Calculated properties

| crystal | case | theory | remark | result |
|---|---|---|---|---|
| organosilicate glass (SiCOH) with one methyl group to three Si (modelled as Si30C10O55H30) | reaction Si-O + H2S → Si-SH + H-O of one molecule with one Si-O bond, at one 1.62 Å bond picked as typical, with the attacked Si bonded to 4 O, and the leaving O to 2 Si at an angle of 137° to the bond, before the molecule comes | r²SCAN+rVV10 | the glass is a bond-switching model | Bader charge of the attacked Si 3.27 e; Bader charge of the leaving O -1.63 e |
| amorphous HfSiO<sub>4</sub> network | reaction Si-O + HCl → Si-Cl + H-O of one molecule with one Si-O bond, host alone without the guest molecule, one representative 1.62 Å bond in a 138° Si–O–Si linkage, with 4 O ligands on the Si to be attacked and 2 Si on the leaving O | r²SCAN+rVV10 | a learned potential made the glass | Bader charge of the attacked Si 3.26 e; Bader charge of the leaving O -1.63 e |
| amorphous SiC:H dielectric whose H atomic fraction is 42% (represented by Si<sub>40</sub>C<sub>44</sub>H<sub>60</sub>) | reaction Si-C + H2S → Si-SH + H-C of one molecule with one Si-C bond, representative Si–C bond of 1.88 Å, attacked Si 4-coordinated by C, leaving C bonded to 2 H and 2 Si at 107°, 108° and 111° to the bond, transition state | r²SCAN+rVV10 | the glass is a bond-switching model | Bader charge of the attacked Si 2.54 e; Bader charge of the leaving C -0.73 e; Bader charge of the molecule's S -0.45 e; Bader charge of the transferred H -0.16 e |
| amorphous SiBCN with 8 at.% H (Si<sub>28</sub>B<sub>24</sub>N<sub>54</sub>C<sub>8</sub>H<sub>10</sub> model) | reaction Si-N + CH3OH → Si-OCH3 + H-N of one molecule with one Si-N bond, at one 1.77 Å bond picked for a low transition state, with the attacked Si bonded to 3 N and 1 C, and the leaving N to 1 H, 1 B and 1 Si at angles of 108° and 146° to the bond, before the molecule comes | r²SCAN+rVV10 | the glass is a bond-switching model | Bader charge of the attacked Si 2.99 e; Bader charge of the leaving N -1.93 e |